Calculated properties

Within r²SCAN50, SrTa2S5O [No. 8] is found to have a calculated E_g of 4.49 eV.
TiO2 [No. 12] was studied in TPSSh, where its calculated E_g equals 3.37 eV. In experiments on TiO2 (phase not stated), the band gap is 3.2 eV.
Al2Se3 [Cc] was studied in HISS, where its calculated E_g equals 3.45 eV. Experiment gives it a band gap of 3.1 eV (α, monoclinic).
BaPbGa2Al2Se8 [No. 89] was studied in r²SCAN+rVV10, where its calculated E_g equals 2.36 eV.
Within DD-r²SCANH, ScInS3 [No. 36] is found to have a calculated E_g of 3.04 eV.
Within HSEsol, Ti4Ta4Se3S [No. 107] is found to have a calculated E_g of 0.00 eV.
Within PBEsol+DMFT, TaVN2 [P31m] (on the lattice of TaNbN2) is found to have a calculated E_g of 0.00 eV.
Within r²SCAN+D4, LaSeO3F [No. 2] is found to have a calculated E_g of 4.63 eV.
Within HSE06, InAl3SbAs3 [No. 156] (constrained to the GaAl3SbAs3 lattice) is found to have a calculated E_g of 1.23 eV.
Ag2SCl6 [C2/m] was studied in HLE17, where its calculated E_g equals 2.07 eV.
Within HSE06, Al3GaInN5 [No. 44] (constrained to the Sc3GaInN5 lattice) is found to have a calculated E_g of 2.06 eV.
Ge3C [No. 186] was studied in HISS, where its calculated E_g equals 0.00 eV.
Within BLYP, Mo2RhCo [Pmmm] (+3.6% uniaxial strain along [001]) is found to have a calculated E_g of 0.00 eV.
PbGe2Si5 [No. 156] was studied in HSE06, where its calculated E_g equals 0.00 eV.
ordered Mg0.25Cd0.75Te [No. 25] was studied in LDA, where its calculated E_g equals 0.81 eV.
Within LDA, Y2ScInN4 [No. 123] is found to have a calculated E_g of 0.00 eV.